First-principles data

Task: estimate the HSE06+SOC result for n-type carriers in YRh3Si2 (space group P6/mmm).
Answer: S (300 K, doping 1e+18 cm⁻³) -3 μV K⁻¹, S (300 K, doping 1e+19 cm⁻³) -3 μV K⁻¹, S (300 K, doping 1e+20 cm⁻³) -3 μV K⁻¹ and S (300 K, doping 1e+21 cm⁻³) -5 μV K⁻¹

Task: estimate the r²SCAN+SOC result for electrons in Cd2Sn2SbP3 (space group C2) (remark: The undoped crystal's own electrons and holes change the coefficient by 10 μV/K or more up to 10¹⁸ per cm³ at 900 K, and the second set's often at heavier doping and lower temperature too. Those values hang on the gap, and on giving electrons and holes the same relaxation time. r2SCAN usually makes a gap too narrow. HSE06 gives these bands a gap of 0.79 eV).
Answer: S (900 K, doping 1e+18 cm⁻³) -220 μV K⁻¹, S (900 K, doping 1e+19 cm⁻³) -151 μV K⁻¹ and S (900 K, doping 1e+20 cm⁻³) -113 μV K⁻¹

Q: What does r²SCAN+rVV10 and r²SCAN give for Sr3InP3 (space group Pnma)?
A: The frequency of the strongest IR mode is 222 1/cm, the I_IR of the strongest band is 658 km/mol, the total IR intensity is 3420 km/mol and the max. polar LO freq. is 317 1/cm.

Task: estimate the HSE06 result for the Ba 3d5/2 XPS peak of BaZnO2 (space group P3121).
Answer: core-level binding energy referenced to the VBM 773.53 eV